Simulation summary

crystal  symmetry  functional  result
Ti₆NiAl  Pm3̄, No. 200  r²SCAN  enthalpy of formation -0.20 eV per atom
Ba₂SnO₂Se₂  P2₁/m, No. 11  HSE06  calculated lowest direct band-gap energy E_dir 2.647 eV; median optical transition energy E_med 6.917 eV